First-principles data

We ran LAK with a full core hole on r2SCAN geometries on an O atom (neighbours Zn at 1.82 Å (which has 3 O), Ga at 1.88 Å (4 O), Zn at 1.90 Å (4 O); 2.99 Å from the defect) at an O vacancy (charge 0; the missing O was bonded to 2 Ga and 1 Zn; nearest metals Ga at 1.6 Å, Ga at 1.7 Å, Zn at 2.6 Å, Ga at 3.3 Å and Zn at 3.5 Å) in reduced-density amorphous InGaZnO4 (ρ = 5.24 g cm⁻³) (1 eV broadening, energy scale calibrated to ZnO's measured peak) (remark: not checked against measurements; a learned potential made the glass) and found that its O K-edge absorption cross section at the 1st of 3 peaks is 0.90 Mb, its O K-edge XANES peak height (absolute cross section, 2nd of 3 peaks) is 1.01 Mb and its σ_peak (O K-edge XAS, peak 3 of 3) is 0.45 Mb.